Computed values

formula  symmetry  theory  remark  result
AlBiCl6  P312  rVV10  -  reciprocal of the direction-averaged inverse hole effective mass 2.245 m_0; Voigt–Reuss–Hill shear modulus 5.16 GPa; VRH-averaged elastic modulus E 13.88 GPa; elastic tensor component C11 35.43 GPa; elastic tensor component C12 19.26 GPa
rhombohedral Pb2Zn3S2Se3  R3m, rhombohedral  r²SCAN  -  reciprocal of the direction-averaged inverse hole effective mass 0.573 m_0
InAl3P2Bi2  Amm2  HSE  -  reciprocal of the direction-averaged inverse hole effective mass 0.210 m_0; Voigt–Reuss–Hill shear modulus 32.45 GPa; VRH-averaged elastic modulus E 82.39 GPa; highest Gamma-point phonon wavenumber of the calculated cell 374.3 cm-1; ν (Hill average) 0.269; longitudinal sound velocity vl (polycrystalline) 4.446 km/s
LiHfIrSi  F-43m  mTASK  -  reciprocal of the direction-averaged inverse hole effective mass 0.630 m_0
rhombohedral PbHg3ZnS5  R3m, rhombohedral  MS1  -  reciprocal of the direction-averaged inverse hole effective mass 0.187 m_0
CsYSeTe  R3m  r2SCAN+D3(BJ)-ATM+SOC  -  reciprocal of the direction-averaged inverse hole effective mass 0.395 m_0
monoclinic Ba3Mg2CdO6  C2, monoclinic  GGA-PBEsol  doubtful  reciprocal of the direction-averaged inverse hole effective mass 4.435 m_0
CaHfIrAl  F-43m  DFT-LDA  -  reciprocal of the direction-averaged inverse hole effective mass 0.588 m_0; median energy of optical transitions 2.398 eV
orthorhombic CuAlSTe  I212121, orthorhombic  GGA-PBEsol  -  reciprocal of the direction-averaged inverse hole effective mass 0.321 m_0; Voigt–Reuss–Hill shear modulus 28.78 GPa; VRH-averaged elastic modulus E 75.98 GPa; ν (Hill average) 0.320; longitudinal sound velocity vl (polycrystalline) 4.814 km/s; aggregate shear-wave velocity VS 2.476 km/s
TlNbO3  R3m  WC  -  reciprocal of the direction-averaged inverse hole effective mass 0.482 m_0
tetragonal Y3O4I  P4/mmm, tetragonal  optB88-vdW  -  reciprocal of the direction-averaged inverse hole effective mass 1.185 m_0
Sc2In2YN5  C2/m  GAM  doubtful  reciprocal of the direction-averaged inverse hole effective mass 0.728 m_0
tetragonal Au2AlGaS4  I-4, tetragonal  r2SCAN+D4  -  reciprocal of the direction-averaged inverse hole effective mass 0.474 m_0
monoclinic CuCdGaS3  Cm, monoclinic  GGA-PBEsol  doubtful: the gap is so narrow that the bands may be inverted  reciprocal of the direction-averaged inverse hole effective mass 0.196 m_0
GaAlB2N4  Amm2  GGA-PBEsol  -  reciprocal of the direction-averaged inverse hole effective mass 0.618 m_0; Voigt–Reuss–Hill shear modulus 179.3 GPa; VRH-averaged elastic modulus E 439.4 GPa; ν (Hill average) 0.225; empirical Vickers hardness estimate 27.07 GPa
monoclinic MgCdZnSe2S  C2, monoclinic  optB88-vdW  -  reciprocal of the direction-averaged inverse hole effective mass 0.349 m_0